Calculations on Zn3S2Se (space group Cc) with PET-OMAD-S (machine-learned potential) yield a ΔHf of -0.77 eV atom⁻¹.

Calculations on Ga2AlAs3 (space group Cm) with HSE06@PBE yield a calculated smallest direct gap of 1.522 eV.

With r2SCAN, we obtain for zinc-blende AlSb ((001)-plane biaxial strain: -1.5%) a calculated smallest direct gap of 2.138 eV. Experiment gives AlSb (F-43m) a smallest direct gap of 2.22 eV (single crystal, 300 K, p-type, electroreflectance).

With EAM (force field), we obtain for Fe6PtCo (space group P4/mmm) (+3% biaxial strain parallel to (110), zero out-of-plane strain) an E_strain of 26.61 meV atom⁻¹ and an average in-plane stress (tensile positive) of 11.48 GPa.

Calculations on CaMnBi2 (space group I-4m2) (uniaxial strain ε = +4.5% along [100]) with PET-OMat-S (machine-learned potential) yield an E_strain of 9.037 meV atom⁻¹ and a σ_uniaxial (tensile > 0) of 2.388 GPa.

With PET-OMAD-S (machine-learned potential), we obtain for In3GaN4 (space group Pm-3m) an aggregate compressional wave velocity VP of 6.260 km/s, a polycrystalline transverse sound velocity of 3.608 km/s and a Debye temperature from elastic constants of 521.9 K.

With LDA, we obtain for KLaTi2O6 (space group P4/mmm) (+1.2% shear strain between [100] and [001]) (remark: doubtful) a hole conductivity effective mass (directional harmonic mean) of 1.321 mₑ.

Calculations on CdPbSe2 (space group P4mm) with rVV10 yield a density of electronic states g(E) within roughly 0.2 eV on either side of the Fermi level of 0.181 states/eV per atom and an average electron speed at the Fermi level of 5.239 10⁵ m/s.

Calculations on In2CS (space group P3m1) (+2% biaxial strain in the (0001) plane, other dimensions held) with MACE-MPA-0 (machine-learned potential) (remark: without LO-TO splitting) yield a highest Γ-point phonon frequency of 430 1/cm.

With PBE, we obtain for HfNb (space group Pm-3m) a ΔHf of 0.13 eV atom⁻¹.

With r²SCAN+rVV10, we obtain for kesterite-type Cu2ZnSnS4 a calculated bandgap of 0.48 eV.

Calculations on LuAg2GaO4 (space group P-1) (P-1 atomic arrangement) with PBEsol0 yield a calculated bandgap of 3.19 eV.